DFT results

ZrCo2Si2(101) [I4/mmm, tetragonal], terminated by half a layer of Zr, with Co beneath / DFT (r2SCAN) / surface formation energy: 2.78 J m⁻²
La6SnP4 [Cmcm], (001) surface, ending in LaSn over La / r2SCAN+rVV10 / WF: 2.93 eV
EuCdPb [P6_3mc, hexagonal], dilute Ir dopant / DFT (r2SCAN) (remark: it replaces Pb) / solution energy referenced to the solute chemical potential at saturation: 0.96 eV / solute relaxation volume: -15.9 Å³ per solute atom / solute magnetic moment: -0.3 Bohr magnetons
CsDyS4 [P4/nbm, tetragonal], chlorine incorporated on the sulfur sublattice, in the growth that favours it most / r2SCAN+rVV10 with HSE06 band edges / charge-state +1 formation energy (EF at the VB maximum): 1.64 eV / charge-state 0 formation energy (EF at the VB maximum): 2.03 eV / charge-state -1 formation energy (EF at the VB maximum): 2.60 eV
La3BO3N2(101) [Pnma, orthorhombic], LaN-terminated, with O beneath / DFT (r2SCAN) / outward shift δz of outer N atoms with respect to mid-slab: -0.03 Å / outward shift δz of outer La atoms with respect to mid-slab: -0.19 Å
BaVO2(AsO4) [P21/c], (010) surface, ending in O over Ba / DFT (r2SCAN) / surface formation energy: 0.57 J m⁻²
Rb2TbScTe4 [P2/m], Tb vacancy / r2SCAN+rVV10 with HSE06 band edges (remark: further charges may be stable) / emission bandwidth at 300 K for electron capture by a center of charge -2: 0.30 eV
Zn3BeSe4 [P-43m, cubic], zinc on the selenium site / r2SCAN with HSE06 band edges / (−/2−) charge transition level above the VBM: 2.80 eV / (−/2−) charge transition level below the CBM: 0.19 eV
Fe5Si(0001) [P-3m1, trigonal], terminated by half a layer of Fe, with Si beneath and, on the other side, terminated by half a layer of Fe, with Fe and Fe beneath / DFT (r2SCAN) / average surface energy: 2.46 J m⁻² / mean tensile surface stress averaged over in-plane directions: 2.1 N/m
CaBi6V4O20 [P-1, triclinic], missing bismuth atom, site 2i at 0.35 0.13 0.52, in the growth that favours it most / r2SCAN with HSE06 band edges / charge-state +2 formation energy (EF at the VB maximum): 2.19 eV / charge-state 0 formation energy (EF at the VB maximum): 5.05 eV / charge-state -1 formation energy (EF at the VB maximum): 6.12 eV / charge-state -3 formation energy (EF at the VB maximum): 7.70 eV
VWP4(001) [Cm, monoclinic], P-terminated, with V beneath / DFT (r2SCAN) / WF: 5.26 eV
monoclinic ZrO2 [P21/c], Mg on Zr's site next to Ti on Zr's site / hybrid DFT (HSE06) / metastable (0/−) charge transition level above the VBM: 1.70 eV / metastable (0/−) charge transition level below the CBM: 3.51 eV / metastable (−/2−) charge transition level above the VBM: 1.00 eV / metastable (−/2−) charge transition level below the CBM: 4.20 eV
Ti2AlC [R3m], (0001) surface, ending in Al over Ti and, on the other side, ending in Ti over C / DFT (r2SCAN) / average surface energy: 2.08 J m⁻² / mean tensile surface stress averaged over in-plane directions: 1.7 N/m
simmonsite (Na2LiAlF6), (001) face, F-terminated, with 2 Na beneath, from the bulk band edges / DFT (r2SCAN) / electron affinity: -0.55 eV
Y4Al2O9 [P21/c], (110) surface, ending in O (out of 3 O) over Y, 2 O (out of 3 O) and O / DFT (r2SCAN) / outward shift δz of outer O atoms with respect to mid-slab: -0.38 Å
ilmenite NiTiO3(10-14), O-terminated, with 2 O beneath / r2SCAN+U / height of occupied surface states above the valence-band maximum (VBM): 0.17 eV / lowest empty surface level below the bottom of the conduction band: 0.17 eV / azimuthally averaged tensile surface stress: 1.7 N/m
InGaZnO4 [P2/m, monoclinic], nitrogen incorporated on the oxygen sublattice next to tin incorporated on the gallium sublattice, an ordered alloy / PBE0 (remark: the host may rearrange around N_O–Sn_Ga(+3); the host may rearrange around N_O(+2)) / binding energy for N_O^{2+} + Sn_Ga^{+} -> (N_O-Sn_Ga)^{3+} (energy cost of separating the pair): -0.76 eV
Mg3ZnSe4 [P-43m], Fe on Mg's site / r2SCAN+rVV10 with HSE06 band edges / (+/0) charge transition level above the VBM: 1.24 eV / (+/0) charge transition level below the CBM: 2.01 eV / (0/−) charge transition level above the VBM: 3.20 eV / (0/−) charge transition level below the CBM: 0.05 eV
Ba10Cu5O17(010) [P-1, triclinic], BaO-terminated, with O beneath / DFT (r2SCAN) / WF: 3.01 eV
ZnSnF6 [R-3, rhombohedral], fluorine interstitial / r2SCAN with HSE06 band edges / zero-phonon line (ZPL) for electron capture at q = 0: 3.97 eV / lattice relaxation energy for electron capture by the 0 charge state: 2.62 eV / mean phonon energy Eph for capture of an electron by the 0 charge state: 51 meV / classical barrier for nonradiative electron capture in the 0 charge state: 0.17 eV / PL peak position for radiative electron capture by the 0 charge state: 1.35 eV / emission bandwidth at 300 K for electron capture by a center of charge 0: 0.99 eV
CaNiPt(101) [Imma, orthorhombic], Ni-terminated, with Ca beneath / DFT (r2SCAN) / WF: 3.26 eV
rutile SnO2 [P42/mnm], F on O's site, in the growth that favours it most / r2SCAN with HSE06 band edges (remark: further charges may be stable) / charge-state +1 formation energy (EF at the VB maximum): -2.42 eV / charge-state 0 formation energy (EF at the VB maximum): 0.39 eV
LaPd4In2 [I4/mmm], (101) surface, ending in 2 Pd over In / DFT (r2SCAN) / outward shift δz of outer Pd atoms with respect to mid-slab: -0.18 Å
TlMnAs3S6 [P31c], (10-10) surface, ending in half a plane of S over S, As, Tl, As, S, 2 S, As, S, 2 Mn, S, As, 2 S, S, As, Tl, As, S, 2 S and S / DFT (r2SCAN) / outward shift δz of outer S atoms with respect to mid-slab: 0.07 Å